{"formula": "Y2IrSi2", "sg": "C2/m", "case": "(010) surface, 8.3 Å film", "xc": "r²SCAN", "work function [eV]": 3.86}
{"formula": "Zn2HgSe3", "sg": "P1", "xc": "r²SCAN+D3(BJ)", "remark": "doubtful: the cell and its end members may not have kept one structure", "energy of mixing from HgSe and ZnSe in the P3221 structure [meV/atom]": 33.37}
{"formula": "TiAl₂ intermetallic", "sg": "C2/m", "xc": "PBEsol", "remark": "doubtful: it relaxed to a cell whose proportions differ from the given one's by over 8%", "density of states within about 0.4 eV of the Fermi level [states/eV per atom]": 0.482}
{"formula": "Ti4AgAl5", "sg": "P4/mmm", "case": "neutral Ti vacancy (site 2 of 2), 40-atom cell", "xc": "HISS", "density of states within about 0.4 eV of the Fermi level [states/eV per atom]": 0.376}
{"formula": "Ti3Pt2NiSi3", "sg": "Imm2", "xc": "HSE06", "calculated widest gap near the Fermi level [eV]": 1.245, "calculated gap between filled and empty levels [eV]": 1.245}
{"formula": "Ca2AgAl7", "sg": "P4mm", "case": "neutral Ca-on-Al antisite (site 1 of 5), 40-atom cell", "xc": "HISS", "density of states within about 0.4 eV of the Fermi level [states/eV per atom]": 0.229}
{"formula": "WPd₁₂ intermetallic", "sg": "Im-3", "case": "(001) facet, 11.0 Å thick", "xc": "BLYP", "density of states within about 0.2 eV of the Fermi level [states/eV per atom]": 1.043}
{"formula": "SrRh₆Sb₃As", "sg": "P-6m2", "case": "Ru at the Rh position (11-fold site), 1 in every 18 substituted", "xc": "LDA", "density of states within about 0.4 eV of the Fermi level [states/eV per atom]": 0.481}